Calculated properties

At the MACE-MPA-0 (machine-learned potential) level, SiGe [Pmna] (+4.5% shear strain between [100] and [010]) shows a lowest Γ-point phonon frequency excluding acoustic modes (imaginary reported as negative) of 86.89 cm-1. According to WC, Cs4BiTaCl12 [R-3m] has a formation energy from the elements of -1.93 eV/atom. At the SevenNet-l3i5 (machine-learned potential) level, rock-salt hafnium(IV) carbide [Fm-3m, No. 225] ([001] axis strained uniaxially by +0.5%) shows a volume of 12.6 A^3/atom. At the PBEsol level, MoTi3Si2C6 [C2, No. 5] shows a density of states N(E) averaged over approximately E_F ± 0.4 eV of 0.447 states/eV per atom. At the SevenNet-l3i5 (machine-learned potential) level, Al3As2Sb [P3m1, No. 156] shows a volume of 25.9 A^3/atom. At the PBE level, rock-salt ZrN [Fm-3m] (+1% uniaxial strain along [001]) shows a Fermi-level density of states of 0.344 states/eV per atom, a mean Fermi speed of 9.954 10⁵ m/s, an E_strain of 1.725 meV per atom and a σ_uniaxial (tensile > 0) of 4.567 GPa. According to SevenNet-0 (machine-learned potential), NaAs2 [Fd-3m] has an elastic constant C11 of 36.24 GPa, an elastic constant C12 of 47.66 GPa and an elastic constant C44 of 0.57 GPa. At the r2SCAN level, InScO3 [Cm, No. 8] (remark: without LO-TO splitting) shows a highest-frequency Γ mode without LO–TO splitting of 667 cm-1. At the SevenNet-0 (machine-learned potential) level, ordered ZnS0.25Se0.5Te0.25 [P3m1, No. 156] (remark: without LO-TO splitting) shows a highest-frequency Γ mode without LO–TO splitting of 259 cm-1. At the r2SCAN level, Ti3Sn [Pm-3m] (remark: doubtful) shows a mean Fermi speed of 1.918 10⁵ m/s. According to GFN1-xTB (tight binding), TaSi4C3Ge2 [P3m1] (at 0.5 GPa) has a density of states N(E) averaged over approximately E_F ± 0.2 eV of 0.413 states/eV per atom. At the rSCAN level, Sn8AuPd [C222, No. 21] shows a density of states N(E) averaged over approximately E_F ± 0.2 eV of 0.364 states/eV per atom. According to vdW-DF2, fluorite-type cobalt disilicide ((001) biaxial strain, ε_∥ = +1.6%, ε_⊥ = 0) has a lowest Γ-point phonon frequency excluding acoustic modes (imaginary reported as negative) of 253.3 cm-1. At the RPBE level, lithium manganese dioxide [Fddd, No. 70] ((001) plane strained biaxially by -2.25%) shows a magnetic moment per atom of 0.00 Bohr magnetons per atom. According to PBE, Ti2Si3C5 [R3m, No. 160] has a lowest Γ-point phonon frequency excluding acoustic modes (imaginary reported as negative) of 73.40 cm-1. At the PBEsol+D3(BJ)-ATM level, ordered Ge0.5Si0.5C [P-6m2, No. 187] ([0001] axis strained uniaxially by +0.5%) shows a static dielectric constant ε_0 of 19.8. At the PBEsol level, β-sodium tetrahydridoborate [P42/nmc, No. 137] (P-421c starting geometry) shows a lowest Γ-point phonon frequency excluding acoustic modes (imaginary reported as negative) of 106.0 cm-1, a ⟨ε_∞⟩ of 2.665, a mean long-wavelength refractive index of 1.633 and a double refraction (n_e − n_o) of -0.025. When NaBH4 (cubic, Fm-3m) is measured, the refractive index is 1.542 (at 589 nm). At the PBE level, VNbO4 [Cmmm] (on the lattice of TaNbO4) shows a magnetic moment per atom of 0.30 Bohr magnetons per atom. At the LDA level, tin(II) oxide [P4/nmm, No. 129] (using the PbO cell parameters) shows a polycrystalline shear modulus in the Voigt-Reuss-Hill approximation of 19.27 GPa, a Young's modulus (Voigt–Reuss–Hill average) of 44.06 GPa, an elastic constant C11 of 64.88 GPa, an elastic constant C12 of 48.86 GPa and an elastic constant C13 of 2.95 GPa. According to bond-order (force field), Cd3SeTe2 [Imm2, No. 44] ((001) plane strained biaxially by +0.75%) has an E_strain of 0.625 meV per atom and a mean in-plane stress σ_∥ (positive = tensile) of 0.382 GPa. According to PBE, chromium(II) hydride [Fm-3m, No. 225] (remark: not the ground state) has a volume of 5.8 A^3/atom. At the r2SCAN level, ZnSe [R3m] shows an orientationally averaged effective hole mass (harmonic average) of 0.303 m_0. As measured, ZnSe (F-43m) has a hole mass of 0.6 m_e (density-of-states). According to PBEsol, ZnZr2 [I4/mmm, No. 139] has a ρ_calc of 6.959 g cm⁻³, an average nearest-neighbour interatomic distance of 2.886 Å, a length of lattice vector a of 3.257 Å, a c lattice constant of 11.15 Å and a ⟨d_NN⟩ (Zn site, 12-fold coordination) of 3.010 Å. Experiment gives ZnZr2 (I4/mmm) a = 3.3, c = 11.26 Å (MoSi2 type). At the PBE level, LiNa5S6 [Amm2, No. 38] (at 1 gigapascals) shows a maximum first-shell bond length around sodium of 2.927 Å and a relative volume change of -3.404 %. According to PBE, SnHfMg2O6 [R3, No. 146] has a bulk modulus of 157 GPa. According to WC, Cu3In [P-3m1] (at 6 GPa) has a mean Fermi speed of 8.875 10⁵ m/s. According to PBEsol, TaNbIr2 [P4/mmm] (+0.8% biaxial strain in the (001) plane) has a lowest Γ-point phonon frequency excluding acoustic modes (imaginary reported as negative) of 89.87 cm-1. According to PBE, MoTi [Pmm2, No. 25] has a volume of 16.1 A^3/atom. At the PBEsol level, WTi3C4 [Pm-3m, No. 221] shows a ρ_calc of 7.866 g cm⁻³, an average nearest-neighbour interatomic distance of 2.148 Å, a length of lattice vector a of 4.296 Å and a ⟨d_NN⟩ (Ti site, 6-fold coordination) of 2.148 Å. At the revPBE+D3 level, ZnCdMgO3 [P3m1, No. 156] (under uniaxial strain of +4.5% in the [0001] direction, other dimensions fixed) shows an E_strain of 16.28 meV per atom and a σ_uniaxial (tensile > 0) of 8.534 GPa. At the r2SCAN+D3(BJ) level, Al2Ge4O11 [P-1, No. 2] shows a formation energy from the elements of -2.24 eV/atom. At the LDA level, ordered Ga0.5Al0.5P0.75As0.25 [Pm, No. 6] shows an orientationally averaged effective hole mass (harmonic average) of 0.213 m_0.